{"formula": "α-Al2O3", "sg": "R-3c", "case": "interstitial O, charge +2, spin 1, about C1 symmetry", "xc": "HSE06", "remark": "a lower, rearranged state exists; the ground state is unsure", "integrated spin density summed over all Al sites [electrons]": -0.01, "integrated spin density summed over all O sites [electrons]": 2.01}
{"formula": "anatase-phase TiO₂ in which 2 Al and 1 Mo replace Ti atoms in a cell of 8 formula units", "case": "Cm symmetry, lowest in energy of the configurations tested, zero-stress cell, axes as in ideal anatase (a ≤ b), single domain at constant strain and 0 K", "xc": "PBEsol", "remark": "the same calculation in r2SCAN+rVV10 missed its lab check", "differential permittivity along b averaged over fields from −1 to +1 MV/cm": 41.1, "induced polarization ΔP_b at 1 MV/cm (E ∥ b, polarity with the weaker response) [μC/cm2]": 3.52, "ESD at 1 MV/cm along b (stiffer bias polarity) [J/cm³]": 1.74, "field-induced polarization at 1 MV/cm along b in the softer sense [μC/cm2]": 3.57, "energy-storage density W at E = 1 MV/cm (E ∥ b, softer polarity) [J/cm³]": 1.78}
{"formula": "amorphous InGaZnO₄ cooled from the melt at 270 K/ps", "case": "Ga atom (neighbours O at 1.85, 1.87 and 1.93 Å; H at 1.57 Å; nearest metal Zn at 3.00 Å; 1.57 Å from the defect) at an O vacancy holding one H (charge -1; as H on metal; the missing O was bonded to 2 In, 1 Ga and 1 Zn; nearest metals In at 1.9 Å, Ga at 1.9 Å, Zn at 2.0 Å, In at 2.7 Å and Ga at 3.6 Å)", "xc": "LAK on r²SCAN geometries", "remark": "such values missed their lab check; a learned potential made the glass; it may ionize in a larger cell; metals trap two of the electrons, and in HSE06 such forms are almost never as stable as charge +1", "⁷¹Ga NMR quadrupolar coupling parameter C_Q [MHz]": 21.7, "asymmetry η_Q of the quadrupole coupling tensor": 0.85}
{"formula": "yttrium ad-atom on a single freestanding sheet of 2H-phase WS₂", "xc": "HSE06", "remark": "the same atoms are lower as another defect; such sites, shapes and spins missed their lab check", "out-of-plane height of Y above the monolayer's outer atomic plane in the +1 charge state [Å]": 1.84, "net Bader charge of Y in the +1 charge state [e]": 1.44, "μ_spin, net, at charge 0 [μB]": 3, "nearest-neighbor distance of the Y atom (to S) in the 0 charge state [Å]": 2.64, "out-of-plane height of Y above the monolayer's outer atomic plane in the 0 charge state [Å]": 1.91, "net Bader charge of Y in the 0 charge state [e]": 1.15}